First-principles data

When AlN [P63mc, hexagonal] (wurtzite-type, equal biaxial tensile strain parallel to (0001), out-of-plane lattice parameter optimized) is calculated with r2SCAN, the volume strain εV at 7.5% in-plane biaxial strain is 8.1 %, the volume strain εV at 7.8% in-plane biaxial strain is 7.4 % and the volume strain εV at 8% in-plane biaxial strain is -4.8 %. We ran r2SCAN on Ge [Fd-3m, cubic] (under (111)[1-10] shear, all other stress components relaxed) and found that its volume strain εV under 21% applied shear strain is -0.5 %, its volume strain εV under 24.5% applied shear strain is -0.9 %, its volume strain εV under 28% applied shear strain is -1.5 % and its volume strain εV under 31.5% applied shear strain is -2.1 %. When W [Im-3m, cubic] (under [100] uniaxial compressive stress) is calculated with r2SCAN, the relative volume change at 0.8% compressive strain is -0.4 %, the relative volume change at 2% compressive strain is -0.9 %, the relative volume change at 4% compressive strain is -1.9 %, the relative volume change at 6% compressive strain is -2.6 %, the relative volume change at 8% compressive strain is -3.4 % and the relative volume change at 10% compressive strain is -3.8 %. When Al [Fm-3m, cubic] (under [110] uniaxial compressive stress) is calculated with r2SCAN (remark: past the first instability in r2SCAN), the relative volume change at 25% compressive strain is -8.4 %. When GaAs [F-43m, cubic] (under (001)[110] shear, all other stress components relaxed) is calculated with r2SCAN, the volume strain εV under 1.4% applied shear strain is 0.0 %, the volume strain εV under 3.5% applied shear strain is 0.0 %, the volume strain εV under 7% applied shear strain is 0.1 %, the volume strain εV under 10.5% applied shear strain is 0.3 %, the volume strain εV under 14% applied shear strain is 0.4 % and the volume strain εV under 17.5% applied shear strain is 0.7 %. We ran r2SCAN on Si [Fd-3m, cubic] (under (111)[-1-12] shear, all other stress components relaxed) (remark: past the first instability in r2SCAN) and found that its volume strain εV under 24.5% applied shear strain is -1.4 %, its volume strain εV under 26.2% applied shear strain is -1.7 % and its volume strain εV under 28% applied shear strain is -2.1 %.